Simulation summary

Q: What does PBEsol give for Ag3PSe4 in Pmn21?
A: The elastic Debye temperature is 169.0 K.

Q: What does SevenNet-0 (machine-learned potential) give for CePdSi in P6₃/mmc?
A: The bulk modulus is 101 GPa.

Task: estimate the PBEsol result for Al₅B₂P₂As₅ in R3m (biaxially strained by +2% in the (0001) plane) (remark: doubtful: the gap is so narrow that the bands may be inverted).
Answer: hole mass (harmonic mean over directions) 0.247 m_e

Task: estimate the HSE06 result for GaB₂As₂Sb in Imm2 (remark: doubtful: it includes the strain energy of another functional's geometry).
Answer: formation energy 0.08 eV/atom

Q: What does PET-OMAD-S (machine-learned potential) give for BaPt₃Cu₂ in P6/mmm?
A: The formation energy is -0.44 eV/atom.

Q: What does PBEsol give for Hf₃PbC₂ in P6₃/mmc?
A: The density of states within about 0.4 eV of the Fermi level is 0.255 states/eV per atom.

Task: estimate the PET-OMat-S (machine-learned potential) result for Ag₃In₂ in P-3m1.
Answer: shear modulus (Hill average) 14.66 GPa, Young's modulus (Hill average) 40.93 GPa, elastic constant C11 83.48 GPa, elastic constant C12 62.14 GPa, elastic constant C13 42.29 GPa and elastic constant C33 135.8 GPa

Task: estimate the r2SCAN+rVV10 result for Na2OsCl6 in R-3 (-1.5% biaxial strain in the (0001) plane).
Answer: largest spin moment on one atom 1.337 μB, energy relative to the unstrained cell 1.573 meV/atom and mean in-plane stress, positive in tension -0.744 GPa

Q: What does PBEsol give for Rb₃RhO₄ in I4/mmm (-3% strain applied along the [100] axis)?
A: The volume is 19.0 Å³/atom.

Task: estimate the PBEsol result for HfAgGe₂ in P4/nmm.
Answer: elastic constant C33 173.9 GPa, elastic constant C44 70.97 GPa, Poisson's ratio (Hill average) 0.276, longitudinal speed of sound in a polycrystal 4.530 km/s, transverse speed of sound in a polycrystal 2.521 km/s and elastic Debye temperature 323.2 K

Q: What does rev-vdW-DF2 give for ordered Sn₀.₆₂₅Ge₀.₃₇₅O in P4mm (biaxially strained by +1.2% in the (001) plane)?
A: The calculated band gap is 0.67 eV.

Task: estimate the N12-SX result for Mg5Pd4Pt in P4/mmm (+1.12% shear strain between [100] and [001]) (remark: doubtful).
Answer: density of states within about 0.2 eV of the Fermi level 0.209 states/eV per atom

Task: estimate the rev-vdW-DF2 result for ReTiS₄ in R3m.
Answer: volume 17.9 Å³/atom

Task: estimate the r²SCAN result for Y₂Ni₃MnGe₄ in P-4m2 (biaxially strained by -0.8% in the (001) plane).
Answer: lattice constant a 4.003 Å, lattice constant c 10.09 Å, density 7.180 g/cm³, mean distance to the nearest neighbour 2.516 Å, shortest distance from Y to its first shell of neighbours 3.057 Å and longest distance from Y to its first shell of neighbours 3.286 Å

Task: estimate the optPBE-vdW result for La2SnI2 in R-3m.
Answer: lowest optical phonon at the zone centre (negative if imaginary) 51.46 cm⁻¹

Q: What does GFN1-xTB (tight binding) give for Pb₄CdSe₅ in I4/mmm?
A: The elastic constant C44 is 11.70 GPa, the Poisson's ratio (Hill average) is 0.325, the longitudinal speed of sound in a polycrystal is 3.581 km/s, the transverse speed of sound in a polycrystal is 1.823 km/s and the elastic Debye temperature is 205.4 K.